chalcopyrite AgGaTe2 by r²SCAN+rVV10 -> CBM effective mass 0.09 m_e
SrZnO2 (Pnma) by r²SCAN+rVV10 -> CBM effective mass 0.35 m_e
LaSb3O9 (Cmcm, orthorhombic) by HSE06 with spin-orbit coupling where it matters, over all directions -> CBM effective mass 0.37 m_e
MgIn2GeN4 (Pmn21) by r2SCAN meta-GGA -> CBM effective mass 0.16 m_e